First-principles data

Crystal; Space group; System; Method; Result
monoclinic In8P3Sb5; Cm; Cm order with 54% unlike pairs; PET-OMat-S (machine-learned potential); formation energy -0.1 eV/atom
orthorhombic cobalt sulfide (Co2S); Cmcm; at 6 GPa; r²SCAN+D3(BJ); volume 13 Å³/atom